| formula | space group | system | measured | functional | remark | result |
|---|---|---|---|---|---|---|
| ordered Zr0.25Ti0.75C | I4/mmm | - | - | DFT-PBEsol | - | ρ(300 K) 17 uOhm cm |
| Al7As2Sb5 | R3m | ε_[11-20] = -1%, uniaxial | - | DFT-PBEsol | without LO-TO splitting | highest-frequency Γ mode without LO–TO splitting 360 1/cm |
| CsNaMoCl6 | P312 | - | - | MACE-MPA-0 (machine-learned potential) | without LO-TO splitting | highest-frequency Γ mode without LO–TO splitting 305 1/cm |
| ordered Zn0.5Cd0.25Hg0.25S0.75Se0.25 | Pm | ε_biax = -2.4% in the (001) plane | - | evGW0@r²SCAN | - | calculated electronic band gap 1.6 eV |
| Cd3Te2Se | Cmc2_1 | - | - | PET-MAD-S 1.6 (machine-learned potential) | - | ΔEf -0.6 eV atom⁻¹ |
| K2In2SiGe3O12 | P1 | - | - | DFT-PBEsol | - | ΔEf -1.9 eV atom⁻¹ |
| CuAgZnSiSTe3 | P1 | - | - | optB88-vdW | - | V/N 26 Å^3/atom |
| ZnAlBO4 | I-4 | - | - | r²SCAN+D4 | doubtful: it includes the strain energy of another functional's geometry | ΔEf -2.6 eV atom⁻¹ |
| Ca3PtAl3Sn2 | P-62m | - | - | DFT-PBEsol | - | ΔEf -0.7 eV atom⁻¹ |
| LiLa2AuO2Te2 | P-4m2 | ε_biax = +1.5% in the (001) plane | - | DFT-PBEsol | - | V/N 21 Å^3/atom |
| ordered BaGa0.5Al0.5 | R3m | - | - | DFT (LDA) | without LO-TO splitting | highest-frequency Γ mode without LO–TO splitting 320 1/cm |
| pyrite-type germanium dioxide | - | - | GeO2 (rutile, P42/mnm): band gap = 4.68 eV | DD-RSH-CAM | - | calculated electronic band gap 4.2 eV |